Computed values

According to rVV10, MgCd2Cl6 [C2/m] (same cell size and shape as MgZn2Cl6) has a theoretical band gap of 3.56 eV.